HSE06 run on gurimite (Ba3V2O8), P-for-O substitution (5-fold site), doped with 3.12% phosphorus finished: a = 5.948 angstrom, unit cell dimension c = 21.27 angstrom, average distance from the impurity site to its closest neighbour = 2.229 angstrom, atomic volume change ΔΩ/Ω_0 = 3.557 %
HSE06 run on Li2SnF6 (P42/mnm), neutral H interstitial, 36-atom cell, from the pure elements (remark: doubtful: it includes the strain energy of another functional's geometry) finished: defect formation enthalpy ΔH_f = 2.33 eV
LDA run on CaMgGa2 (Fm-3m), (110) face, 4.9 Å slab (remark: doubtful: it includes the strain energy of another functional's geometry) finished: E_surf = 0.87 J m⁻²
PET-OMat-S (machine-learned potential) run on Fe5Sb2As2 (Imm2) finished: V/N = 15.5 Å3/atom
r2SCAN+SOC run on Mg2AgGa8 (P4/mmm), neutral Ag-on-Ga antisite (site 2 of 3), 33-atom cell finished: density of states within about 0.4 eV of the Fermi energy = 0.334 states/eV per atom
PBEsol run on SnGe4S2Se3 (R3m), (11-20) face, 5.9 Å slab finished: nearest-neighbor distance averaged over all atoms = 2.446 angstrom, slab thickness between the outermost nuclei = 3.977 angstrom, min. internuclear distance = 2.213 angstrom
DD-RSH-CAM run on PbVO3Cl (Pnma), neutral O vacancy (2-fold site), 48 atoms/cell finished: computed E_gap (HOMO-LUMO) = 3.550 eV, net μ_spin per cell = 2 μB, largest atomic spin magnetic moment = 0.797 μB
HSE06 run on β-Y2Si2O7, Mo-for-Y substitution, substitution level 1/6 finished: a = 6.811 angstrom, cell parameter along the b axis = 8.901 angstrom, unit cell dimension c = 4.716 angstrom, average nearest-neighbor distance at the 6-coordinate dopant site = 2.138 angstrom, atomic volume change ΔΩ/Ω_0 = -2.188 %
AM05 run on CuFeCoSnGe (Pmma) finished: magnetic moment per atom = 0.25 Bohr magnetons per atom
WC run on Sc2NiZn3 (R-3m), neutral Sc antisite on the Zn site, 24 atoms/cell finished: density of states within about 0.4 eV of the Fermi energy = 0.842 states/eV per atom
Hartree-Fock run on Pb2CN2BrCl (Cm) (remark: doubtful: it includes the strain energy of another functional's geometry) finished: energy relative to the composition-weighted average of Pb2CN2Cl2 and Pb2CN2Br2 in their C2/m forms = -0.208 meV per atom
HSEsol run on Ti4InN2S (P-6m2) finished: density of states within about 0.4 eV of the Fermi energy = 0.392 states/eV per atom
r2SCAN run on YLuCu4O8 (I-4) finished: mass density = 7.154 g/cm^3, nearest-neighbor distance averaged over all atoms = 1.944 angstrom, a = 5.607 angstrom, unit cell dimension c = 9.540 angstrom, Y–neighbour distance averaged over the 8 closest atoms = 2.372 angstrom, Lu–neighbour distance averaged over the 8 closest atoms = 2.338 angstrom
r2SCAN+SOC run on Pt9ZnIn2 (P4/mmm), neutral Pt antisite on the In site, 24 atoms/cell finished: density of states within about 0.4 eV of the Fermi energy = 0.812 states/eV per atom
PBEsol run on W2Nb2V3CrC6 (Pm) finished: formation energy from the elements = -0.37 eV atom⁻¹
optB88-vdW run on CrMo2Co5 (Cmmm) (remark: doubtful: it includes the strain energy of another functional's geometry) finished: formation energy from the elements = 0.01 eV atom⁻¹